At the r2SCAN+rVV10 level, Sn₂SiSF₆ (P1) shows a heat of formation of -2.48 eV/atom.
At the r2SCAN meta-GGA level, Rb2SrBeI6 (Cmc21) (temperature: 300) shows a phonon thermal conductivity κph in the direction where it is highest, from the Boltzmann equation with r2SCAN at 300 K of 0.25 W m-1 K-1, an isotopically pure average lattice thermal conductivity at 300 K (r2SCAN, BTE) of 0.23 W m-1 K-1, a four-phonon scattering fraction for heat-carrying modes at 300 K from the Boltzmann transport equation with r2SCAN of 17 % and a phonon MFP at 50% of cumulative κL at 300 K from the Boltzmann transport equation with r2SCAN of 10.4 nm.
According to r2SCAN+rVV10, RbNbCl₆ (F4̄3m) has an atomic volume of 30.1 Å³ per atom.
At the r2SCAN meta-GGA level, ZrRuTe (F4̄3m) shows a heat of formation of -0.83 eV/atom.